Calculated properties

When Pt3Pd5 (Cmm2, no. 35) (biaxial ε∥ = +2%, (001) plane) is calculated with GGA-PBEsol, the longest distance from Pd to its first shell of neighbours is 2.802 Å and the strain normal to the (001) plane is -1.898 %.